Computed values

When Mg2CdSe3 (magnesium cadmium selenide) (Cc) is calculated with DFT-r2SCAN, the modulus of rigidity is 17 GPa and the Young's modulus E is 45 GPa.
When Fm-3m LiF(100) on F-43m GaAs(100) is calculated with r2SCAN+rVV10, the interfacial work of separation is 0.344 J m-2, the shortest nearest-neighbor distance across the interface is 2.24 angstrom and the interface dipole is -1.42 eV.
We ran derived from HSE06 and from an estimate of the branch point (r2SCAN) on CaGa2Sb2O7 (R32) and found that its E_BP − E_CBM (shifted) is -1.934 eV.
We ran DFT-r2SCAN on Mg2ZnO3 (magnesium zinc oxide) (P-3m1) and found that its volumetric mass density is 4.77 g cm⁻³, its energy relative to competing phases is 33 meV per atom and its E_coh per atom is 4.73 eV atom⁻¹.
We ran r2SCAN+rVV10 on Zr (0001)/Hf-terminated SrHfO3 (010) (remark: this method failed a lab check: a work of adhesion's change between two substrates) and found that its interfacial work of separation is 1.95 J m-2, its W_ad (capped at 2γ_metal) is 1.95 J m-2 and its contact angle θ is 90.1 degrees.
We ran r2SCAN+rVV10 on VRh3 (110) grown on BAsO4 (100) (remark: this method failed a lab check: work of separation) and found that its interfacial work of separation is 2.27 J m-2.
When the InP (110)/OsSb2 (010) heterojunction is calculated with r2SCAN+rVV10 with HSE06 band edges, the VBO (InP relative to OsSb2) is -0.114 eV and the CBO (InP relative to OsSb2) is 0.383 eV.
We ran r2SCAN+rVV10 with HSE06 band edges on Cu (111) on NaO (10-10), lattice match 2 (remark: this method failed a lab check: a barrier's change between two metals on one substrate) and found that its n-type Schottky barrier is 1.55 eV and its p-type Schottky barrier is 2.42 eV.
When La3AlGe (lanthanum aluminum germanide) (Fmmm) is calculated with r2SCAN+rVV10, the interfacial adhesion work with MgO(001) computed using r2SCAN+rVV10 is 0.66 J m-2 and the r2SCAN+rVV10 wetting ratio with MgO(001) is 0.31.
We ran r2SCAN+rVV10 with HSE06 band edges on P-3m1 Sm2O2S(01-11) on Pm-3m SrTiO3(100) (remark: 4f levels left out) and found that its VBO (Sm2O2S relative to SrTiO3) is 0.745 eV and its CBO (Sm2O2S relative to SrTiO3) is 1.34 eV.
We ran r2SCAN+rVV10 on a PbO/MoTe2 heterobilayer and found that its interlayer adhesion energy is 13.3 meV Å⁻², its interlayer distance d is 3.84 angstrom and its interface dipole is -0.134 eV.
When the interface between a-Zr0.6La0.4O1.8 and 4H-SiC is calculated with r2SCAN with hybrid band edges (remark: a learned potential made the glass; this method failed a lab check: barrier for electrons), the ΔE_c (barrier for electrons) is 0.223 eV.
We ran r2SCAN+rVV10 on I4/mmm Ba4Sb2O(101) on Fm-3m KI(100) and found that its interfacial work of separation is 0.406 J m-2, its shortest nearest-neighbor distance across the interface is 2.85 angstrom and its interface dipole is -0.976 eV.
We ran DFT-r2SCAN on CoTi deposited on a-Al2O3 (remark: a learned potential made the glass; this method failed a lab check: effective work function on HfO₂) and found that its effective work function (EWF) is 3.83 eV.
We ran r2SCAN+rVV10 with HSE06 band edges on TaSe3 (001) on In2O3 (100) (remark: this method failed a lab check: a barrier's change between two metals on one substrate) and found that its n-type Schottky barrier is -0.0353 eV and its p-type Schottky barrier is 2.64 eV.
When Cu3Au (100) grown on Mg2NF (001) is calculated with r2SCAN+rVV10 (remark: this method failed a lab check: work of separation), the interfacial work of separation is 1.36 J m-2.